DFT results

DFT-PBEsol gives a nanosheet of Ga4TeSeS2 (uniaxial ε = -0.75% along the shortest lattice translation) a hole effective mass (harmonic mean over directions) of 0.209 m_0, a strain energy of 0.456 meV per atom and a 2D uniaxial stress σ (positive in tension) of -0.561 N/m.

rev-vdW-DF2 gives Mo3WO12 (Cm) (remark: doubtful) a hole effective mass (harmonic mean over directions) of 1.750 m_0.

hybrid DFT (HSE06) gives Na2AuGaF6 (C2/m) (remark: doubtful) a hole effective mass (harmonic mean over directions) of 5.859 m_0.

hybrid DFT (HSE06) gives PbZrP2O8 (C2/m) (cell parameters taken from BaZrP2O8) (remark: doubtful) a hole effective mass (harmonic mean over directions) of 3.112 m_0.

DFT (r2SCAN) gives Te2SeSO8 (Cm) (uniaxially strained by -0.5% along [010]) a hole effective mass (harmonic mean over directions) of 3.514 m_0, a strain energy of 0.332 meV per atom and an axial stress under uniaxial loading (tensile positive) of -1.167 GPa.

DFT-PBEsol predicts that Cs2PbF2Br4 (I4/mmm) (cell parameters taken from Cs2PbF2Cl4) (remark: doubtful) has a hole effective mass (harmonic mean over directions) of 0.800 m_0.

TASK predicts that SrSnSe2 (Pmc21) has a hole effective mass (harmonic mean over directions) of 0.168 m_0.

DFT (r2SCAN) gives SnGe4S3Te2 (R3m) ((0001) biaxial strain, ε = +0.8%) a hole effective mass (harmonic mean over directions) of 0.357 m_0, a strain energy of 0.802 meV per atom and a mean in-plane stress (negative in compression) of 0.662 GPa.